Simulation summary

## TlTb₅Te₄ (space group I4/m), Ge at an interstitial site
r2SCAN+rVV10 results
remark: 4f moments left out
interstitial germanium binding energy: -2.22 eV
V(host + one Ge atom) − V(host): 31.2 Å^3
change in the cell's net magnetic moment due to a single germanium interstitial: 0.00 μ_B